{"compound": "Hg₃CdMgS₅ (100) surface", "space_group": "Imm2", "system": "6.2 Å film", "method": "DFT (PBEsol)", "ionization energy [eV]": 5.44}
{"compound": "zinc-blende SiSn", "system": "neutral missing Sn atom, 32-atom cell, Si-rich", "method": "MACE-MPA-0 (machine-learned potential)", "formation energy [eV]": 2.74}
{"compound": "FeCuOSe (11-20) surface", "space_group": "P3m1", "system": "5.2 Å film", "method": "DFT (PBE)", "remark": "not the ground state", "electron affinity [eV]": 5.05}
{"compound": "GaAl₃As₄", "space_group": "P-43m", "method": "GFN1-xTB (tight binding)", "volume [Å³ per atom]": 22.2}
{"compound": "GeSiO₄", "space_group": "I-4", "system": "Al replacing Si, 1 in 5", "method": "rSCAN", "remark": "doubtful: it includes the strain energy of another functional's geometry", "substitution energy [eV]": 2.81}
{"compound": "SnRh₂Ir (100) surface", "space_group": "I4/mmm", "system": "5.9 Å film", "method": "DFT (PBE)", "work function [eV]": 4.65}
{"compound": "RhRu (001) surface", "space_group": "C2/m", "system": "12.3 Å film", "method": "DFT (PBEsol)", "surface energy [J/m²]": 2.98}
{"compound": "BiAs", "space_group": "C2/m", "system": "(100) surface, 7.2 Å film", "method": "vdW-DF-cx", "density of states within about 0.2 eV of the Fermi level [states/eV per atom]": 0.212}
{"compound": "LiGeTaO5", "space_group": "C2/c", "system": "neutral Ta-on-Ge antisite, 32-atom cell", "method": "DFT (PBEsol)", "mean outward shift of the defect site's first shell of neighbours [Å]": 0.100, "largest shift of a host atom [Å]": 0.145}
{"compound": "TeSe", "space_group": "P4/mmm", "method": "DFT (PBEsol)", "volume [Å³ per atom]": 26.4}
{"compound": "In₄PN₃", "space_group": "P-43m", "system": "Ge replacing P, 1 in 4", "method": "r2SCAN meta-GGA", "substitution energy [eV]": 2.47}
{"compound": "trigonal tellurium", "space_group": "P3₁21", "system": "neutral vacancy, 27-atom cell, from the pure elements", "method": "DFT-LDA", "remark": "doubtful", "formation energy [eV]": 1.29, "expt.": "Te (P3121): vacancy formation energy = 0.8 eV (single crystal, approximate, from quenched-in acceptor concentration attributed to vacancies, quenching)"}
{"compound": "θ-Ga₂Cu", "system": "under -0.75% of biaxial strain in the (001) plane", "method": "DFT (PBEsol)", "lattice constant a [Å]": 2.788, "lattice constant c [Å]": 5.787, "expt.": "unstrained Ga2Cu (tetragonal, P4/mmm): a = 2.83, c = 5.84 Å (3-atom cell)"}
{"compound": "tantalum(V) oxide (Ta₂O₅)", "space_group": "Cmmm", "system": "(010) surface plane, 19.7 Å film", "method": "HSE06@PBE", "electron affinity [eV]": 3.89, "expt.": "Ta2O5 (phase not stated): electron affinity = 3.2 eV"}
{"compound": "Bi3Fe3S8", "space_group": "R-3m", "method": "r2SCAN meta-GGA", "density of states within about 0.4 eV of the Fermi level [states/eV per atom]": 0.438, "spin polarisation near the Fermi level [%]": -87.31, "largest spin moment on one atom [μB]": 3.614}
{"compound": "GaInSe₂", "space_group": "P-6m2", "system": "Pb replacing In, 1 in 8", "method": "PET-OMat-S+D3(BJ) (machine-learned potential)", "substitution energy [eV]": 1.12}
{"compound": "Zn6SeTe5", "space_group": "C2", "method": "r2SCAN meta-GGA", "calculated smallest direct gap [eV]": 1.775}
{"compound": "ZnCdMgO₃", "space_group": "P3m1", "method": "MACE-MPA-0+D3(BJ) (machine-learned potential)", "bulk modulus [GPa]": 110}
{"compound": "ZrGeSi₄N₈", "space_group": "C2/m", "system": "neutral missing Zr atom, 56-atom cell", "method": "DFT (PBEsol)", "mean outward shift of the defect site's first shell of neighbours [Å]": -0.051, "largest shift of a host atom [Å]": 0.188}
{"compound": "GaInBi₂O₆", "space_group": "R3", "method": "SevenNet-0 (machine-learned potential)", "shear modulus (Hill average) [GPa]": 43.36, "Young's modulus (Hill average) [GPa]": 117.6, "highest zone-centre vibration of the computed cell [cm⁻¹]": 532.4, "energy of mixing from BiInO3 and BiGaO3 in the R32 structure [meV/atom]": -0.393}
{"compound": "zirconium diphosphide (ZrP₂)", "space_group": "Pnma", "system": "(010) surface plane, 7.0 Å film", "method": "SevenNet-0 (machine-learned potential)", "surface energy [J/m²]": 1.12}
{"compound": "MoWN", "space_group": "P2/m", "method": "r2SCAN meta-GGA", "density of states within about 0.2 eV of the Fermi level [states/eV per atom]": 0.525}
{"compound": "Ru2IrNi2Al5", "space_group": "P4mm", "method": "PET-OMat-S (machine-learned potential)", "volume [Å³ per atom]": 13.0}
{"compound": "Ge₅SSe₂Te₂ (010) surface", "space_group": "Cm", "system": "4.0 Å film", "method": "optB88-vdW", "electron affinity [eV]": 3.83}
{"compound": "Ni₂RuSi₆ (001) surface", "space_group": "Immm", "system": "11.6 Å film", "method": "r2SCAN meta-GGA", "density of states within about 0.2 eV of the Fermi level [states/eV per atom]": 0.346}
{"compound": "NbSeTe", "space_group": "P3m1", "system": "neutral Se self-interstitial, 36-atom cell", "method": "rev-vdW-DF2", "density of states within about 0.4 eV of the Fermi level [states/eV per atom]": 0.594}
{"compound": "WSeTe", "space_group": "P63mc", "system": "sheet, 1 layer", "method": "DFT (PBE)", "remark": "doubtful", "electron effective mass [electron masses]": 0.38}
{"compound": "NbTa₂C₃", "space_group": "P-3m1", "system": "W replacing Nb, 1 in 4", "method": "r2SCAN meta-GGA", "substitution energy [eV]": 1.84}
{"compound": "Ca4PAsI2", "space_group": "C2/m", "method": "DFT-LDA", "remark": "doubtful: it includes the strain energy of another functional's geometry", "formation energy [eV per atom]": -1.69}
{"compound": "Ti₄LiNaO₈", "space_group": "F-43m", "method": "GFN1-xTB (tight binding)", "density of states within about 0.4 eV of the Fermi level [states/eV per atom]": 0.536, "shear modulus (Hill average) [GPa]": 34.70, "Young's modulus (Hill average) [GPa]": 95.82, "highest zone-centre vibration of the computed cell [cm⁻¹]": 681.9, "energy of mixing from LiTi2O4 and NaTi2O4 in the I41/amd structure [meV/atom]": 10.81, "Poisson's ratio (Hill average)": 0.381}
{"compound": "niobium(IV) selenide (NbSe₂)", "space_group": "P6₃/mmc", "system": "sheet, 1 layer", "method": "PBE+D3(BJ)", "cleavage energy [J/m²]": 0.73}
{"compound": "Al₂CuCo (110) surface", "space_group": "P4/mmm", "system": "6.0 Å film", "method": "DFT (PBEsol)", "mean distance to the nearest neighbour [Å]": 2.447, "distance between the film's outermost nuclei [Å]": 4.186, "shortest distance between two atoms [Å]": 2.372}